First-principles data

## ordered Ga₀.₇₅Al₀.₂₅ (Pmn2₁, no. 31)
r²SCAN results
formation energy per atom: 0.03 eV per atom

## Ba₅Mo₂Tc₂O₁₅ (P3̄m1, no. 164)
r²SCAN+U results
theoretical electronic band gap: 1.14 eV

## CoIrBeSi (F4̄3m, no. 216)
r²SCAN results
theoretical electronic band gap: 0.00 eV

## CoIBr (I2₁2₁2₁, no. 24)
r²SCANh results
average volume per atom: 34.8 A^3/atom

## Ba₃Ti₃O₈ (P3̄m1, no. 164)
r²SCAN results
net magnetization: 0.00 μB per atom

## LaCo₄Ni (P6̄m2, no. 187)
r²SCAN results
net magnetization: 1.09 μB per atom

## Sm2O(O2)2 (P4/mbm)
r²SCAN results
average volume per atom: 13.8 A^3/atom

## UTcB4 (Cmmm)
r²SCAN results
average volume per atom: 10.3 A^3/atom

## KTaS₃ (Cc, no. 9)
r²SCANh results
average volume per atom: 27.1 A^3/atom

## BaAlSiH (P3m1, no. 156)
r²SCAN results
r2SCAN-calculated ε_inf: 12.06

## Na₂NiOsO₆ (P2₁/c, no. 14)
PBE+U results
maximum local moment m_max: 1.72 μB
magnetisation μ_0M: 0.00 T
energy gain of the FM state over the most stable alternative spin configuration: -18 meV per magnetic atom

## SbXeBr₃ (I2₁3, no. 199)
r²SCAN+rVV10 results
theoretical electronic band gap: 3.45 eV

## RaTiO₃ (P6₃/mmc, no. 194)
r²SCAN results
calculated density: 6.91 g/cm³
cohesive energy E_c: 6.13 eV per atom

## LiCrVF₆ (P312, no. 149)
PBE+U results
theoretical electronic band gap: 1.00 eV

## ZrMnP (Pnma, no. 62), double counting: fixed, kelvin: 600
PBEsol+DMFT at 600 K with a fixed double counting, paramagnetic results
paramagnetic DMFT band gap: 0.0 eV
largest PM-state long-lived site magnetic moment along one axis calculated with DMFT: 1.9 μB
largest unscreened (instantaneous) local moment along one axis within DMFT: 2.61 μB

## K₂LaIrO₆ (Fm3̄m, no. 225)
r²SCAN results
calculated density: 5.44 g/cm³
energy relative to the most stable decomposition products: 23 meV per atom
cohesive energy E_c: 4.81 eV per atom
density of states at the Fermi level: 0.51 per eV per atom